compound; space group; case; method; remark; result
molybdenum; -; (001)-oriented film, ~8 Å thick, outermost Mo replaced by Fe; r2SCAN; doubtful; "density of states within about 0.2 eV of the Fermi level 0.884 states/eV per atom; spin polarisation near the Fermi level -0.56 %"
LaCu2SnSb(110) slab; P4/nmm; film thickness 4.4 Å; r2SCAN; doubtful; density of states within about 0.2 eV of the Fermi level 0.475 states/eV per atom
AlSnS2(100) slab; I4/mcm; film thickness 11.7 Å; r2SCAN; doubtful; density of states within about 0.2 eV of the Fermi level 0.210 states/eV per atom
VPd3Cu2; P4/mmm; -; PBEsol; -; "density of states within about 0.2 eV of the Fermi level 0.806 states/eV per atom; shear modulus (Hill average) 72.39 GPa; Young's modulus (Hill average) 193.3 GPa; elastic constant C11 292.7 GPa; elastic constant C12 129.2 GPa; elastic constant C13 170.2 GPa"
VMo(110) slab; Fd-3m; film thickness 12.9 Å; PBEsol; -; density of states within about 0.2 eV of the Fermi level 0.963 states/eV per atom
Ta8Cr(110) slab; I4/mmm; film thickness 20.6 Å; PBEsol; -; density of states within about 0.2 eV of the Fermi level 1.260 states/eV per atom
LaIrPtSi2(100) slab; P4/nmm; film thickness 6.3 Å; vdW-DF-cx; -; density of states within about 0.2 eV of the Fermi level 0.731 states/eV per atom
Ce2Ru2Al; -; (010) film, about 10 Å thick, with Lu for the outermost Ce; BEEF-vdW; doubtful: the cells may differ in a second way, such as a distortion that only some of them made, so their differences needn't come from the stated change; density of states within about 0.2 eV of the Fermi level 1.109 states/eV per atom
Mn2FeNi; I-4m2; -; r2SCAN; -; "density of states within about 0.2 eV of the Fermi level 0.798 states/eV per atom; mean Fermi velocity 3.180 10⁵ m/s; spin polarisation near the Fermi level -60.66 %; largest spin moment on one atom 3.641 μB"
Mo4Cr(110) slab; I4/m; film thickness 14.6 Å; r²SCAN+rVV10; -; density of states within about 0.2 eV of the Fermi level 0.735 states/eV per atom
SrMgAg2Ga2; -; (10-10)-oriented film, ~12 Å thick, outermost Ag replaced by Hg; r2SCAN; doubtful; density of states within about 0.2 eV of the Fermi level 0.334 states/eV per atom
VTlF2; -; (11-20)-oriented film, thickness: approx. 10 Å, indexing: ordered cell, substitution: In for outermost Tl; r2SCAN; -; "density of states within about 0.2 eV of the Fermi level 0.178 states/eV per atom; spin polarisation near the Fermi level 22.70 %; largest spin moment on one atom 2.430 μB"
Hf5In3; -; (110)-oriented film, film thickness ~11 Å, {100}-oriented with respect to the parent cubic axes, Sn in place of the outermost In; PBEsol; -; density of states within about 0.2 eV of the Fermi level 0.922 states/eV per atom
L12 MnNi3; Pm-3m; (311) surface, 5.3 Å film; vdW-DF; -; "density of states within about 0.2 eV of the Fermi level 1.247 states/eV per atom; spin polarisation near the Fermi level -32.60 %; largest spin moment on one atom 3.961 μB"
Zr2Ge; I4/mcm; (101) surface, 10.4 Å film; LDA; -; density of states within about 0.2 eV of the Fermi level 0.814 states/eV per atom
VRh(100) slab; Cmmm; film thickness 14.4 Å; r²SCAN+SOC; -; density of states within about 0.2 eV of the Fermi level 1.057 states/eV per atom
Mg3RhAg2(101) slab; P4/mmm; film thickness 9.1 Å; HSE06; -; density of states within about 0.2 eV of the Fermi level 0.340 states/eV per atom
ZrZn2Sb; I-4m2; (100) surface, 4.0 Å film; PBEsol; -; density of states within about 0.2 eV of the Fermi level 0.600 states/eV per atom
V3PtN; C2/m; -; HSE06; -; density of states within about 0.2 eV of the Fermi level 0.543 states/eV per atom
Ni4S(001) slab; P-42_1c; film thickness 10.0 Å; PBEsol; -; density of states within about 0.2 eV of the Fermi level 1.235 states/eV per atom
Hf3Co2Au3(10-10) slab; P-62m; film thickness 18.0 Å; HSE06; -; density of states within about 0.2 eV of the Fermi level 0.427 states/eV per atom
Hf2NbC3; I4/mmm; -; HSE06; -; density of states within about 0.2 eV of the Fermi level 0.174 states/eV per atom
Zr5Mo(101) slab; P4/mmm; film thickness 6.4 Å; PBEsol; -; density of states within about 0.2 eV of the Fermi level 1.399 states/eV per atom
Zr4NS; -; (110) film, about 8 Å thick ({100} on the underlying tetragonal axes), with O for the outermost S; HSE06; -; density of states within about 0.2 eV of the Fermi level 0.582 states/eV per atom
Mg4Pt3; R-3m; (0001) surface, 14.1 Å film; PBEsol; doubtful; density of states within about 0.2 eV of the Fermi level 0.352 states/eV per atom
CaZn2GaAl(100) slab; I-4m2; film thickness 10.1 Å; HSE06; doubtful; density of states within about 0.2 eV of the Fermi level 0.328 states/eV per atom
YHf2N3; P-3m1; -; HSE06; -; density of states within about 0.2 eV of the Fermi level 0.204 states/eV per atom
VNiSi; Pnma; (010) surface, 7.0 Å film; r2SCAN; doubtful; "density of states within about 0.2 eV of the Fermi level 0.608 states/eV per atom; spin polarisation near the Fermi level 27.43 %; largest spin moment on one atom 2.113 μB"
CoAuCu4Sn6(10-10) slab; P-3m1; film thickness 10.6 Å; HSE06; doubtful; density of states within about 0.2 eV of the Fermi level 0.405 states/eV per atom
RhCo4(10-11) slab; R-3m; film thickness 8.8 Å; LDA; -; "density of states within about 0.2 eV of the Fermi level 1.403 states/eV per atom; spin polarisation near the Fermi level -40.61 %; largest spin moment on one atom 1.797 μB"
CoAlF6(10-10) slab; R-3; film thickness 4.3 Å; LDA; -; "density of states within about 0.2 eV of the Fermi level 0.456 states/eV per atom; spin polarisation near the Fermi level -82.34 %; largest spin moment on one atom 2.969 μB"
orthorhombic nickel monosilicide(001) slab; Pnma; film thickness 13.8 Å; r2SCAN; -; density of states within about 0.2 eV of the Fermi level 0.387 states/eV per atom